DFT results

compound; symmetry; case; theory; remark; result
GaYSc5N7; R3m, rhombohedral; -; HSE06; -; theoretical energy band gap 1.18 eV
Zn2Sr2As3; C2/m, monoclinic; -3.6% biaxial strain in the (001) plane; PBEsol; -; theoretical energy band gap 0.00 eV
C5H7N11O6; P-1, triclinic; at 0.5 GPa; vdW-DF-cx; doubtful; effective mass of electrons 4.46 m_0
Pb7SSe4Te2; R-3m, rhombohedral; -0.8% uniaxial strain along [11-20]; PET-OMat-S (machine-learned potential); -; "elastic strain energy 0.281 meV per atom; uniaxial stress (+ tensile, − compressive) -0.348 GPa"
NaFeAs2O6; R3; -; PBEsol; not the ground state; atomic volume 12.3 Å^3/atom
Be3Hg2SnSe6; C2, monoclinic; -; HSE06; -; theoretical E_g (direct) 1.720 eV
Re3Se2Te4; P-6m2, hexagonal; -; vdW-DF2; -; net magnetization 0.13 μ_B/atom
SnFe7; I4/mmm, tetragonal; -; PBEsol; -; bulk modulus B_0 179 GPa